First-principles data

EV93 gives cubic NaSrAlH6 (#216) a calculated Eg (direct) of 3.466 eV.
HSE06 hybrid DFT gives trigonal InAl5AsSb5 (#156) (+3% biaxial (11-20) strain at constant perpendicular cell length) a calculated Eg (direct) of 0.818 eV, a ΔE vs. the undeformed cell of 21.09 meV per atom and an average in-plane normal stress (+ tensile, − compressive) of 3.622 GPa.
HSE06 hybrid DFT predicts that trigonal ordered Na0.5Li0.5BeAs (#164) (in the unit cell of NaLiBe2P2) has a calculated Eg (direct) of 2.583 eV.
DFT (PBEsol) gives Sc3In3Ga2N8 (P2/m) (-1.2% biaxial strain in the (010) plane) a calculated Eg (direct) of 1.621 eV.